DFT results

- ordered TiSb0.5P0.5 in P6_3/mmc: PBEsol with spin–orbit coupling root-mean-square Fermi velocity 0.32 ×10⁶ m/s, spin-summed Fermi-level DOS 0.30 per eV per atom, electron-phonon coupling strength 0.13, transport electron-phonon coupling constant 0.15, phonon energy ħω where cumulative λtr(ω) reaches λtr/2 29 meV, energy below which phonons contribute half of the electrical resistivity at 77 K 21 meV
- AgY2S in Cmcm: r²SCAN root-mean-square Fermi velocity 0.45 ×10⁶ m/s, logarithmic average phonon frequency ω_log 11 meV, Allen–Dynes root-mean-square phonon frequency ω2 15 meV, Eliashberg function moment 2∫ω α²F(ω) dω 91 meV², phonon energy at 50% of the integrated e-ph coupling strength λ 13 meV, ħω_max 37 meV
- WMo3 in R-3m: r²SCAN root-mean-square Fermi velocity 0.90 ×10⁶ m/s, logarithmic average phonon frequency ω_log 22 meV, Allen–Dynes root-mean-square phonon frequency ω2 24 meV, Eliashberg function moment 2∫ω α²F(ω) dω 210 meV², phonon energy at 50% of the integrated e-ph coupling strength λ 23 meV, ħω_max 34 meV
- PrRhGe3 in I4mm: r²SCAN root-mean-square Fermi velocity 0.64 ×10⁶ m/s, logarithmic average phonon frequency ω_log 14 meV, Allen–Dynes root-mean-square phonon frequency ω2 17 meV, Eliashberg function moment 2∫ω α²F(ω) dω 120 meV², phonon energy at 50% of the integrated e-ph coupling strength λ 13 meV, ħω_max 34 meV
- Ru12Sc2P7 in P-6: r²SCAN root-mean-square Fermi velocity 0.21 ×10⁶ m/s, logarithmic average phonon frequency ω_log 23 meV, Allen–Dynes root-mean-square phonon frequency ω2 28 meV, Eliashberg function moment 2∫ω α²F(ω) dω 370 meV², phonon energy at 50% of the integrated e-ph coupling strength λ 21 meV, ħω_max 59 meV
- As3Se2 in R-3m: r²SCAN root-mean-square Fermi velocity 0.48 ×10⁶ m/s, logarithmic average phonon frequency ω_log 9.2 meV, Allen–Dynes root-mean-square phonon frequency ω2 13 meV, Eliashberg function moment 2∫ω α²F(ω) dω 87 meV², phonon energy at 50% of the integrated e-ph coupling strength λ 10 meV, ħω_max 36 meV
- CuPt2Mg3Y3 in P-62m: PBEsol with spin–orbit coupling root-mean-square Fermi velocity 0.34 ×10⁶ m/s, logarithmic average phonon frequency ω_log 12 meV, Allen–Dynes root-mean-square phonon frequency ω2 15 meV, Eliashberg function moment 2∫ω α²F(ω) dω 95 meV², phonon energy at 50% of the integrated e-ph coupling strength λ 13 meV, ħω_max 36 meV
- Ga2PtLi in Fm-3m: PBEsol with spin–orbit coupling root-mean-square Fermi velocity 1.02 ×10⁶ m/s, logarithmic average phonon frequency ω_log 11 meV, Allen–Dynes root-mean-square phonon frequency ω2 17 meV, Eliashberg function moment 2∫ω α²F(ω) dω 130 meV², phonon energy at 50% of the integrated e-ph coupling strength λ 11 meV, ħω_max 46 meV
- α-pentatantalum trisilicide: r²SCAN root-mean-square Fermi velocity 0.30 ×10⁶ m/s, logarithmic average phonon frequency ω_log 17 meV, Allen–Dynes root-mean-square phonon frequency ω2 21 meV, Eliashberg function moment 2∫ω α²F(ω) dω 200 meV², phonon energy at 50% of the integrated e-ph coupling strength λ 16 meV, ħω_max 51 meV
- Al5RhRu4 in P4/mmm: r²SCAN root-mean-square Fermi velocity 0.57 ×10⁶ m/s, logarithmic average phonon frequency ω_log 20 meV, Allen–Dynes root-mean-square phonon frequency ω2 23 meV, Eliashberg function moment 2∫ω α²F(ω) dω 190 meV², phonon energy at 50% of the integrated e-ph coupling strength λ 19 meV, ħω_max 46 meV
- GaZr3C in Cmcm: r²SCAN root-mean-square Fermi velocity 0.40 ×10⁶ m/s, logarithmic average phonon frequency ω_log 19 meV, Allen–Dynes root-mean-square phonon frequency ω2 26 meV, Eliashberg function moment 2∫ω α²F(ω) dω 290 meV², phonon energy at 50% of the integrated e-ph coupling strength λ 19 meV, ħω_max 69 meV
- Zr7P4 in C2/m: GGA-PBEsol root-mean-square Fermi velocity 0.22 ×10⁶ m/s, logarithmic average phonon frequency ω_log 18 meV, Allen–Dynes root-mean-square phonon frequency ω2 23 meV, Eliashberg function moment 2∫ω α²F(ω) dω 190 meV², phonon energy at 50% of the integrated e-ph coupling strength λ 19 meV, ħω_max 50 meV